Simulation summary

| compound | space group | system | theory | result |
|---|---|---|---|---|
| Li$_{3}$PSe$_{2}$S$_{2}$ | Fmm2, #42 | - | DFT-LDA | incompressibility 35 GPa |
| In4N3P | P-43m | Si substituting for P, 1 in 4 | DFT (PBEsol) | calculated occupied-unoccupied gap 0.000 eV |